Computed values

Crystal	Space group	System	Method	Remark	Result
polar Pca2₁ HfO$_2$ with cation-site fractions of 6.25% La and 3.12% W	-	stress-free, single Hf$_{29}$La$_2$WO$_{64}$ special quasirandom structure, collective polarization reversal through the Pbcm intermediate with oxygen crossing the cation planes	DFT (LDA)	not checked against measurements	switching barrier 150.2 meV per formula unit; energy of the reversed state relative to the start, with the dopants left in place 2.0 meV per formula unit; spontaneous polarization (half the charge switched along c) 67.8 μC/cm²
wurtzite zinc(II) oxide	-	$\mathrm{Mg_{Zn}}$-$\mathrm{Na_{Zn}}$ complex, charge -1, atom: Na with 4 O at 2.18 to 2.19 Å, part of the defect	r²SCAN ΔSCF	such values missed their lab check, which had only other elements	core-level Na 1s binding-energy shift (relative to Na on Zn's site at charge -1) 0.01 eV; initial-state part of the Na 1s shift (relative to Na on Zn's site at charge -1) 0.01 eV; final-state (screening) part of the Na 1s shift (relative to Na on Zn's site at charge -1) 0.00 eV
I substitutional at the S site of freestanding single-layer 1T-HfS$_2$	-	-	DFT-HSE06	a shallow level, mostly set by the cell's size; depends on the cell's size; such values missed their lab check	transition level above valence band (+1/0) 1.90 eV; transition level below conduction band (+1/0) 0.29 eV; transition level relative to the vacuum level (+1/0) -5.16 eV
gas-phase reaction Si(iBu)Cl3 → SiHCl3 + Me2C=CH2	-	-	ωB97M-V//PBE0-D3(BJ)	not checked against measurements	reaction enthalpy at 298 K 128.0 kJ/mol; Gibbs energy of reaction at 298 K and 1 bar 79 kJ/mol; Gibbs energy of reaction at 500 K and 1 bar 43 kJ/mol; Gibbs energy of reaction at 700 K and 1 bar 8 kJ/mol
W(110)/a-HfO$_2$/W(110)	-	O atom (bonded to 4 Hf at 2.18 to 2.25 Å; 4.1 Å into the amorphous HfO2 from the electrode's outer plane) in a stack	LAK ΔSCF on r²SCAN geometries	atoms' shifts narrowly missed their lab check; one small model of the interface; the stack has a lower, rebuilt form; the shift's zero is unsure by a few tenths of an eV	core-level O 1s binding-energy shift (relative to the mean line 3 to 5.5 Å from the metal in the amorphous HfO2) 0.14 eV
bare W(110)	-	bis(ethylbenzene)molybdenum adsorbed on a full inhibitor layer of aniline (bound by aniline → C6H6N* + ½ H2; 2.0 per nm²), less one molecule per cell,, 1.48 nm² cell	transition-state theory on r²SCAN+rVV10	not checked against measurements; a structure isn't fully relaxed; with estimated vibrations	Arrhenius activation energy of molecular desorption (250 °C) 3.72 eV; log10 of the prefactor of molecular desorption in s⁻¹ (250 °C) 19.9; log10 of the rate constant of molecular desorption in s⁻¹ (150 °C) -24.5; log10 of the rate constant of molecular desorption in s⁻¹ (250 °C) -16.0; log10 of the rate constant of molecular desorption in s⁻¹ (350 °C) -10.2
substitutional Cl on the O site in amorphous In-Zn-O (In:Zn = 1:1)	-	O site originally coordinated by Zn (1.95 Å) and two In (2.05 and 2.11 Å)	DFT-r2SCAN	a learned potential made the glass; not checked against measurements; one site in one model; includes a lasting rearrangement of the glass	reaction energy of filling the O vacancy (negative if favourable) (from ½Cl2, charge 0 when empty and +1 when filled, Fermi level at the conduction band minimum) -2.34 eV; reaction energy of filling the O vacancy (negative if favourable) (from ½Cl2, charge +2 when empty and +1 when filled, Fermi level at the conduction band minimum) -1.84 eV
cubic iridium	Fm$\bar{3}$m, No. 225	freestanding (111) thin film (t = 4 nm), 18 monolayers	PBEsol on rescaled r²SCAN geometries	this method missed its lab check on elements' work functions	work function 5.63 eV